crystal, case, functional, remark, result
amorphous In-Ga oxide (In:Ga = 1:5), "O atom (bonded to 1 In and 2 Ga; 2.90 Å from the defect) at an O vacancy (charge +2; the missing O was bonded to 3 Ga; nearest metals Ga at 1.7 Å, Ga at 2.1 Å, Ga at 2.2 Å, Ga at 2.5 Å and Ga at 3.3 Å)", LAK on r2SCAN geometries, such values missed their lab check; a learned potential made the glass, nuclear quadrupole coupling constant C_Q of ¹⁷O 5.08 MHz
amorphous phase of In-Ga-Zn-O with 3:2:1 cation stoichiometry, "O atom (bonded to 1 Ga and 2 Zn; 3.01 Å from the defect) at interstitial H (charge -1; as H on metal; nearest metals Zn at 1.6 Å, In at 1.9 Å, In at 2.8 Å, Ga at 3.1 Å and In at 3.4 Å)", HSE06 on r2SCAN geometries, such values missed their lab check; a learned potential made the glass; usually not the lowest form at this charge; includes a lasting rearrangement of the glass, nuclear quadrupole coupling constant C_Q of ¹⁷O 4.30 MHz
"indium zinc oxide (amorphous, 5 In per 1 Zn)", "O atom (bonded to 4 In; 3.45 Å from the defect) at an O vacancy (charge +2; the missing O was bonded to 3 In; nearest metals In at 1.9 Å, In at 2.0 Å, In at 2.2 Å, In at 3.7 Å and In at 3.9 Å)", r²SCAN, such values missed their lab check; a learned potential made the glass, nuclear quadrupole coupling constant C_Q of ¹⁷O 2.66 MHz; EFG tensor asymmetry 0.83
amorphous InGaZnO4 of low density (5.24 g/cm³), "O atom (bonded to 2 In and 2 Ga; 3.74 Å from the defect) at an O vacancy with one H 2.4 Å away (charge -1; as H on metal; the missing O was bonded to 1 Ga and 2 Zn; the metals nearest to the vacant site are Zn at 1.5 Å, Ga at 1.6 Å, Zn at 1.6 Å, Zn at 3.5 Å and Ga at 3.6 Å)", LAK on r2SCAN geometries, "such values missed their lab check; a learned potential made the glass; metals trap two of the electrons, and in HSE06 such forms are almost never as stable as charge +1", nuclear quadrupole coupling constant C_Q of ¹⁷O -2.29 MHz
amorphous In-Ga oxide (In:Ga = 1:1), "O atom (bonded to 1 In and 2 Ga; 3.43 Å from the defect) at an O vacancy holding two H (charge +2; as one H on metal and a hydroxyl; the missing O was bonded to 2 In and 2 Ga; nearest metals Ga at 2.0 Å, In at 2.3 Å, Ga at 2.3 Å, In at 3.0 Å and In at 3.3 Å)", LAK on r2SCAN geometries, such values missed their lab check; a learned potential made the glass, nuclear quadrupole coupling constant C_Q of ¹⁷O 5.43 MHz
amorphous phase of In-Ga-Zn-O with 1:3:6 cation stoichiometry, "O atom (bonded to 2 Ga and 2 Zn; 3.86 Å from the defect) at an O vacancy holding two H (charge 0; as two H on metals; the missing O was bonded to 3 In and 1 Zn; nearest metals Zn at 2.3 Å, In at 2.3 Å, In at 2.4 Å, In at 2.5 Å and In at 3.0 Å)", r²SCAN, such values missed their lab check; a learned potential made the glass, nuclear quadrupole coupling constant C_Q of ¹⁷O -1.71 MHz; EFG tensor asymmetry 0.25
amorphous phase of In-Ga-Zn-O with 1:4:1 cation stoichiometry, "O atom (bonded to 1 In and 2 Ga; 3.83 Å from the defect) at interstitial H (charge -1; as H on metal; nearest metals In at 1.7 Å, Ga at 2.6 Å, In at 2.7 Å, Ga at 2.8 Å and Zn at 2.8 Å)", LAK on r2SCAN geometries, such values missed their lab check; a learned potential made the glass; usually not the lowest form at this charge, nuclear quadrupole coupling constant C_Q of ¹⁷O 6.32 MHz
"gallium zinc oxide (amorphous, 1 Ga per 2 Zn)", "O atom (bonded to 3 Ga; 3.97 Å from the defect) at an O vacancy with one H 2.6 Å away (charge -1; as H on metal; the missing O was bonded to 4 Zn; the metals nearest to the vacant site are Zn at 1.5 Å, Zn at 1.6 Å, Zn at 1.8 Å, Zn at 2.1 Å and Zn at 3.5 Å)", LAK on r2SCAN geometries, "such values missed their lab check; a learned potential made the glass; metals trap two of the electrons, and in HSE06 such forms are almost never as stable as charge +1", nuclear quadrupole coupling constant C_Q of ¹⁷O 4.51 MHz
amorphous In2O3, "O atom (bonded to 4 In at 2.10 to 2.34 Å) (the higher in coupling of 2 such), quenched sample no. 6, free of defects", r2SCAN with semicore states, such values missed their lab check; a learned potential made the glass, nuclear quadrupole coupling constant C_Q of ¹⁷O 2.12 MHz
amorphous phase of In-Ga-Zn-O with 2:1:2 cation stoichiometry, "O atom (bonded to 2 In and 2 Zn; 3.23 Å from the defect) at an O vacancy with one H 2.9 Å away (charge -1; as H on metal; the missing O was bonded to 2 Ga and 1 Zn; the metals nearest to the vacant site are In at 2.1 Å, In at 2.1 Å, Zn at 2.2 Å, Zn at 3.3 Å and Ga at 3.4 Å)", LAK on r2SCAN geometries, "such values missed their lab check; a learned potential made the glass; it may ionize in a larger cell; metals trap two of the electrons, and in HSE06 such forms are almost never as stable as charge +1; includes a lasting rearrangement of the glass", nuclear quadrupole coupling constant C_Q of ¹⁷O 2.22 MHz
amorphous phase of In-Ga-Zn-O with 3:1:1 cation stoichiometry, "O atom (bonded to 4 In; 3.19 Å from the defect) at interstitial H (charge -1; as H on metal; nearest metals In at 1.9 Å, In at 1.9 Å, Ga at 3.2 Å, Ga at 3.3 Å and Ga at 3.3 Å)", LAK on r2SCAN geometries, such values missed their lab check; a learned potential made the glass; usually not the lowest form at this charge, nuclear quadrupole coupling constant C_Q of ¹⁷O 3.22 MHz
amorphous In-Zn oxide (In:Zn = 1:3), "O atom (bonded to 1 In and 3 Zn; 2.73 Å from the defect) at interstitial H (charge -1; as H on metal; nearest metals Zn at 1.5 Å, Zn at 1.8 Å, Zn at 2.1 Å, Zn at 2.7 Å and Zn at 3.1 Å)", HSE06 on r2SCAN geometries, such values missed their lab check; a learned potential made the glass; usually not the lowest form at this charge, nuclear quadrupole coupling constant C_Q of ¹⁷O -1.83 MHz
"indium zinc oxide (amorphous, 1 In per 1 Zn)", "O atom (bonded to 3 In and 1 Zn; 3.62 Å from the defect) at interstitial H (charge +1; as a hydroxyl; nearest metals In at 2.6 Å, In at 2.7 Å, In at 2.7 Å, In at 2.8 Å and In at 2.9 Å)", LAK on r2SCAN geometries, "such values missed their lab check; a learned potential made the glass; the sign means little, as η is near 1", nuclear quadrupole coupling constant C_Q of ¹⁷O -2.26 MHz
"indium zinc oxide (amorphous, 2 In per 1 Zn)", "O atom (bonded to 4 In at 2.08 to 2.28 Å), quenched sample no. 3, free of defects", r2SCAN with semicore states, such values missed their lab check; a learned potential made the glass, nuclear quadrupole coupling constant C_Q of ¹⁷O -1.59 MHz
"indium gallium oxide (amorphous, 3 In per 1 Ga)", "O atom (bonded to 4 In; 3.59 Å from the defect) at an O vacancy holding two H (charge +2; as one H on metal and a hydroxyl; the missing O was bonded to 3 In and 1 Ga; nearest metals Ga at 2.0 Å, In at 2.1 Å, In at 2.2 Å, In at 2.4 Å and In at 3.6 Å)", HSE06 on r2SCAN geometries, "such values missed their lab check; a learned potential made the glass; the sign means little, as η is near 1", nuclear quadrupole coupling constant C_Q of ¹⁷O 2.71 MHz
amorphous In-Ga-Zn oxide (In:Ga:Zn = 2:3:1), "O atom (bonded to 2 In and 2 Ga at 1.88 to 2.61 Å), defect-free, quenched sample 7", LAK on r2SCAN geometries, such values missed their lab check; a learned potential made the glass, nuclear quadrupole coupling constant C_Q of ¹⁷O 4.29 MHz
amorphous In-Ga-Zn oxide (In:Ga:Zn = 4:1:1), "O atom (bonded to 1 In and 2 Ga; 2.95 Å from the defect) at an O vacancy holding one H (charge +1; as H on metal; the missing O was bonded to 2 In, 1 Ga and 1 Zn; nearest metals Ga at 1.9 Å, In at 2.3 Å, Zn at 2.5 Å, In at 2.7 Å and In at 3.9 Å)", HSE06 on r2SCAN geometries, such values missed their lab check; a learned potential made the glass, nuclear quadrupole coupling constant C_Q of ¹⁷O 6.14 MHz
"indium gallium oxide (amorphous, 1 In per 2 Ga)", "O atom (bonded to 2 In and 1 Ga at 1.82 to 2.19 Å), quenched sample no. 6, free of defects", r2SCAN with semicore states, such values missed their lab check; a learned potential made the glass, nuclear quadrupole coupling constant C_Q of ¹⁷O 5.49 MHz
amorphous phase of In-Ga-Zn-O with 10:1:1 cation stoichiometry, "O atom (bonded to 2 In and 2 Zn; 2.64 Å from the defect) at an O vacancy (charge +2; the missing O was bonded to 2 In and 1 Zn; nearest metals Zn at 1.9 Å, In at 2.2 Å, In at 2.3 Å, In at 3.2 Å and In at 3.5 Å)", LAK on r2SCAN geometries, such values missed their lab check; a learned potential made the glass, nuclear quadrupole coupling constant C_Q of ¹⁷O 3.08 MHz
amorphous phase of In-Ga-Zn-O with 1:1:2 cation stoichiometry, "O atom (bonded to 1 In, 1 Ga and 2 Zn; 3.22 Å from the defect) at an O vacancy holding two H (charge +2; as one H on metal and a hydroxyl; the missing O was bonded to 2 In and 2 Zn; nearest metals Zn at 1.9 Å, In at 2.2 Å, In at 2.5 Å, Zn at 2.6 Å and Ga at 3.3 Å)", r²SCAN, such values missed their lab check; a learned potential made the glass, nuclear quadrupole coupling constant C_Q of ¹⁷O 1.86 MHz; EFG tensor asymmetry 0.41
"indium zinc oxide (amorphous, 1 In per 5 Zn)", "O atom (bonded to 4 Zn; 2.54 Å from the defect) at an O vacancy (charge +2; the missing O was bonded to 2 In and 2 Zn; nearest metals Zn at 2.0 Å, In at 2.4 Å, Zn at 2.6 Å, In at 2.9 Å and Zn at 3.3 Å)", HSE06 on r2SCAN geometries, such values missed their lab check; a learned potential made the glass, nuclear quadrupole coupling constant C_Q of ¹⁷O 2.21 MHz
"indium gallium oxide (amorphous, 2 In per 1 Ga)", "O atom (bonded to 1 In and 2 Ga; 3.12 Å from the defect) at an O vacancy holding one H (charge -1; as H on metal; the missing O was bonded to 1 In and 2 Ga; nearest metals Ga at 1.7 Å, Ga at 1.9 Å, In at 1.9 Å, In at 3.2 Å and In at 3.3 Å)", r²SCAN, "such values missed their lab check; a learned potential made the glass; it may ionize in a larger cell; metals trap two of the electrons, and in HSE06 such forms are almost never as stable as charge +1", nuclear quadrupole coupling constant C_Q of ¹⁷O 5.24 MHz; EFG tensor asymmetry 0.59
amorphous phase of In-Ga-Zn-O with 1:3:2 cation stoichiometry, "O atom (bonded to 1 Ga and 3 Zn; 2.95 Å from the defect) at an O vacancy holding one H (charge -1; as H on metal; the missing O was bonded to 2 Ga and 1 Zn; nearest metals Ga at 1.5 Å, Ga at 1.6 Å, Zn at 2.0 Å, Ga at 3.5 Å and Zn at 3.5 Å)", r²SCAN, "such values missed their lab check; a learned potential made the glass; metals trap two of the electrons, and in HSE06 such forms are almost never as stable as charge +1; the sign means little, as η is near 1", nuclear quadrupole coupling constant C_Q of ¹⁷O 3.40 MHz; EFG tensor asymmetry 0.90
"gallium zinc oxide (amorphous, 2 Ga per 1 Zn)", "O atom (bonded to 1 Ga and 2 Zn; 3.88 Å from the defect) at an O vacancy holding one H (charge -1; as H on metal; the missing O was bonded to 2 Ga and 1 Zn; nearest metals Ga at 1.8 Å, Ga at 1.9 Å, Ga at 3.1 Å, Ga at 3.1 Å and Zn at 3.3 Å)", LAK on r2SCAN geometries, such values missed their lab check; a learned potential made the glass; metals trap two of the electrons, nuclear quadrupole coupling constant C_Q of ¹⁷O 3.94 MHz
"indium zinc oxide (amorphous, 1 In per 2 Zn)", "O atom (bonded to 2 In and 1 Zn; to 2 In and 2 Zn without the defect; 3.93 Å from the defect) at an O vacancy (charge 0; the missing O was bonded to 2 In and 1 Zn; nearest metals Zn at 1.6 Å, In at 1.7 Å, In at 1.8 Å, In at 3.3 Å and Zn at 3.6 Å)", LAK on r2SCAN geometries, such values missed their lab check; a learned potential made the glass, nuclear quadrupole coupling constant C_Q of ¹⁷O 4.00 MHz
amorphous phase of In-Ga-Zn-O with 2:1:1 cation stoichiometry, "O atom (bonded to 3 In; 3.16 Å from the defect) at an O vacancy with one H 2.6 Å away (charge -1; as H on metal; the missing O was bonded to 2 In and 2 Zn; the metals nearest to the vacant site are Zn at 1.6 Å, In at 1.9 Å, In at 2.1 Å, Zn at 2.5 Å and Zn at 3.5 Å)", r²SCAN, "such values missed their lab check; a learned potential made the glass; metals trap two of the electrons, and in HSE06 such forms are almost never as stable as charge +1", nuclear quadrupole coupling constant C_Q of ¹⁷O 4.84 MHz; EFG tensor asymmetry 0.30
"gallium zinc oxide (amorphous, 1 Ga per 1 Zn)", "O atom (bonded to 3 Ga and 1 Zn; 2.46 Å from the defect) at an O vacancy holding one H (charge -1; as H on metal; the missing O was bonded to 1 Ga and 3 Zn; nearest metals Zn at 1.7 Å, Zn at 1.9 Å, Ga at 2.2 Å, Zn at 2.6 Å and Ga at 3.2 Å)", r²SCAN, such values missed their lab check; a learned potential made the glass; metals trap two of the electrons, nuclear quadrupole coupling constant C_Q of ¹⁷O 2.78 MHz; EFG tensor asymmetry 0.86
amorphous phase of In-Ga-Zn-O with 5:1:3 cation stoichiometry, "O atom (bonded to 2 In and 2 Zn; 3.39 Å from the defect) at an O vacancy with one H 2.5 Å away (charge -1; as H on metal; the missing O was bonded to 3 In and 1 Zn; the metals nearest to the vacant site are In at 1.6 Å, In at 1.8 Å, Zn at 2.7 Å, In at 2.7 Å and In at 3.3 Å)", HSE06 on r2SCAN geometries, "such values missed their lab check; a learned potential made the glass; metals trap two of the electrons, and in HSE06 such forms are almost never as stable as charge +1", nuclear quadrupole coupling constant C_Q of ¹⁷O -1.95 MHz
"gallium zinc oxide (amorphous, 1 Ga per 5 Zn)", "O atom (bonded to 1 Ga and 3 Zn at 1.93 to 2.07 Å), quenched sample no. 3, free of defects", r2SCAN with semicore states, such values missed their lab check; a learned potential made the glass, nuclear quadrupole coupling constant C_Q of ¹⁷O -2.48 MHz
amorphous Ga2O3, "O atom (bonded to 3 Ga; 2.78 Å from the defect) at interstitial H (charge -1; as a hydroxyl; nearest metals Ga at 2.4 Å, Ga at 2.5 Å, Ga at 2.7 Å, Ga at 2.7 Å and Ga at 2.8 Å)", HSE06 on r2SCAN geometries, such values missed their lab check; a learned potential made the glass; metals trap two of the electrons, nuclear quadrupole coupling constant C_Q of ¹⁷O 5.67 MHz
amorphous Ga-Zn oxide (Ga:Zn = 5:1), "O atom (bonded to 3 Ga; to 4 Ga without the defect; 2.77 Å from the defect) at an O vacancy (charge +2; the missing O was bonded to 3 Ga; nearest metals Ga at 2.6 Å, Ga at 2.7 Å, Ga at 2.8 Å, Ga at 3.0 Å and Ga at 3.4 Å)", r²SCAN, such values missed their lab check; a learned potential made the glass, nuclear quadrupole coupling constant C_Q of ¹⁷O 4.36 MHz; EFG tensor asymmetry 0.33
amorphous phase of In-Ga-Zn-O with 2:1:3 cation stoichiometry, "O atom (bonded to 2 Ga and 1 Zn at 1.82 to 2.00 Å), quenched sample no. 5, free of defects", r2SCAN with semicore states, such values missed their lab check; a learned potential made the glass, nuclear quadrupole coupling constant C_Q of ¹⁷O 4.29 MHz